Within PBEsol on rescaled r²SCAN geometries, a suspended (11-20)-oriented film, 0.32 nm in thickness, of palladium silicide (P-62m) (asymmetric slab of 5 atomic layers, Pd-terminated top surface cut 0.44 Å above the next Pd plane, T = 300 K, transport along [1-100]) (remark: not checked against measurements) is found to have a ballistic conductance per unit width at E − E_F = -0.1 eV of 1.35 G₀/nm.

Within PBEsol + non-self-consistent spin-orbit coupling on rescaled r²SCAN geometries, a suspended (101)-oriented film, 0.39 nm in thickness, of ditantalum silicide (I4/mcm) ([1-1-1] transport at 300 K, 6 atomic layers, two Ta-terminated surfaces with an as-cut outer Ta–Si interlayer distance of 0.34 Å) (remark: not checked against measurements) is found to have a ballistic conductance per unit width at E − E_F = -0.2 eV of 3.06 G₀/nm, a ballistic conductance per unit width at E − E_F = -0.1 eV of 2.71 G₀/nm, a ballistic conductance per unit width at E − E_F = +0.1 eV of 2.05 G₀/nm and a ballistic conductance per unit width at E − E_F = +0.2 eV of 1.95 G₀/nm.

A suspended (100)-oriented film, 0.2 nm in thickness, of triniobium aluminide (Pm-3n) (1 atomic layer, both faces Al/Nb-terminated, T = 300 K, current along the less conductive in-plane <100> axis) was studied in r²SCAN (remark: not checked against measurements; magnetic here, unlike the bulk, perhaps spuriously; functionals differ widely on its moments; another spin state competes), where its ballistic Landauer conductance per width equals 2.09 G₀/nm, its ballistic conductance per unit area equals 0.831 ×10¹⁵ S/m², its ballistic conductance per unit area normalised by its bulk value equals 0.862, its bulk-normalized conductivity (CRTA, same τ as bulk) equals 2.08 and its relative contribution of the majority spin channel to the total ballistic conductance equals 90 %.

A suspended (11-20)-oriented film, 1.49 nm in thickness, of Al3Ir (P6_3/mmc) (conduction along [0001] at 300 K, 7 atomic planes thick) was studied in RPBE on rescaled r²SCAN geometries (remark: not checked against measurements), where its ballistic Landauer conductance per width equals 4.05 G₀/nm, its ballistic conductance per unit area equals 0.207 ×10¹⁵ S/m², its ballistic conductance per unit area normalised by its bulk value equals 0.550 and its bulk-normalized conductivity (CRTA, same τ as bulk) equals 0.482.

A suspended (11-20)-oriented film, 1.05 nm in thickness, of Pd2Al3 (P-3m1) (conduction along [0001] at 300 K, 5 atomic planes thick) was studied in PBEsol on rescaled r²SCAN geometries (remark: not checked against measurements), where its ballistic conductance per unit width at E − E_F = -0.2 eV equals 8.26 G₀/nm, its ballistic conductance per unit width at E − E_F = -0.1 eV equals 7.58 G₀/nm, its ballistic conductance per unit width at E − E_F = +0.1 eV equals 6.06 G₀/nm and its ballistic conductance per unit width at E − E_F = +0.2 eV equals 6.06 G₀/nm.

Within r²SCAN, a suspended (100)-oriented film, 0.45 nm in thickness, of OsAl (Pm-3m) (3 atomic layers, Al-terminated on both sides, T = 300 K, transport along [010]) (remark: not checked against measurements; the relaxation wasn't fully converged; magnetic here, unlike the bulk, perhaps spuriously) is found to have a ballistic Landauer conductance per width of 3.68 G₀/nm, a ballistic conductance per unit area of 0.635 ×10¹⁵ S/m², a ballistic conductance per unit area normalised by its bulk value of 0.505, a bulk-normalized conductivity (CRTA, same τ as bulk) of 0.326 and a relative contribution of the majority spin channel to the total ballistic conductance of 70 %.

A free-standing 0.84 nm thick (110) film of ZrSi2 (Cmcm) (14 atomic layers, both faces Si-terminated and cut 0.37 Å above the next Si layer, 300 K, current along [001]) was studied in PBEsol + non-self-consistent spin-orbit coupling on rescaled r²SCAN geometries (remark: not checked against measurements), where its ballistic conductance per unit width at E − E_F = -0.2 eV equals 4.73 G₀/nm, its ballistic conductance per unit width at E − E_F = -0.1 eV equals 3.88 G₀/nm, its ballistic conductance per unit width at E − E_F = +0.1 eV equals 4.59 G₀/nm and its ballistic conductance per unit width at E − E_F = +0.2 eV equals 3.63 G₀/nm.

A free-standing 0.45 nm thick (101) film of Al3Hf (I4/mmm) (D022 structure, 5 atomic layers, both faces Al-terminated and cut 0.90 Å above the next Al layer, 300 K, current along [1-1-1]) was studied in PBEsol on rescaled r²SCAN geometries (remark: not checked against measurements), where its ballistic conductance per unit width at E − E_F = -0.2 eV equals 2.95 G₀/nm, its ballistic conductance per unit width at E − E_F = -0.1 eV equals 3.09 G₀/nm, its ballistic conductance per unit width at E − E_F = +0.1 eV equals 5.29 G₀/nm and its ballistic conductance per unit width at E − E_F = +0.2 eV equals 5.67 G₀/nm.